Computed values

With DFT-r2SCAN, we obtain for CuPuSnS3 (space group P2_1/m) a net spin moment of 0.83 μB/atom. With DFT-r2SCAN, we obtain for WMoCr2 (space group P4/mmm) (remark: metallic, and in good metals electrons carry most of the heat) a B/G of 1.99, a longitudinal sound velocity of 6.13 km/s, a shear sound velocity of 3.36 km/s, a Debye velocity of 3.75 km/s, a Debye temperature of 468 K and a minimum lattice thermal conductivity κ_min of 1.3 W/mK. With DFT-r2SCAN, we obtain for ScCrP (space group P-62m) an absolute value of the nuclear quadrupole coupling constant of chromium of 7.38 MHz and a position of the highest-frequency peak in the chromium NQR spectrum of 3.92 MHz. Calculations on Rb2LiNp2S6 (space group C2/m) with r2SCAN+rVV10 shifted to the HSE06 gap yield a n at 589 nm along the indicatrix axis 16° from the crystallographic c axis of 2.36, an index of refraction at 589 nm along a principal axis tilted 24° from b of 2.49 and a 589 nm refractive index along an indicatrix axis inclined at 20° to a of 2.74. Calculations on the 121Sb Mössbauer spectrum of Rb4PdSbCl12 (space group P4/mmm) with r2SCAN+rVV10 yield an isomeric shift of Sb referred to InSb of -2.89 mm/s, an e²qQ for Sb of -0.48 mm/s, an electric field gradient (EFG) V_zz at antimony nuclei of 1.08 ×10²¹ V/m² and a Sb-site field-gradient asymmetry parameter of 0.00. Calculations on CsBa2Mn2F11 (space group I4/mmm) with r2SCAN+U yield an electron band mass of 7.80 m_0. Calculations on Rb2Rh(NO3)5·H2O (space group P-1) with DFT-HSE06 yield a theoretical energy band gap of 4.64 eV. Calculations on KGaSe2 (space group C2/c) with r2SCAN+rVV10 yield a V/N of 28.0 Å³/atom.